Calculated properties

Calculations on missing O atom with N added, near the boundary of amorphous HfO2 on amorphous InGa3Zn2O8 (0.2 angstroms inside the HfO2 (amorphous) from interface 1) with HSE06 (remark: one site in one model; this method missed its lab check) yield an A_iso(14N) of the atom with the highest spin population, q = +2 of 34.3 MHz.
Calculations on missing O atom with N added, near the boundary of amorphous HfO2 on amorphous In3GaZn2O8 (6.4 angstroms inside the In3GaZn2O8 (amorphous) from interface 1) with HSE06 (remark: one site in one model; this method missed its lab check) yield an A_iso(14N) of the atom with the highest spin population, q = 0 of 24.8 MHz.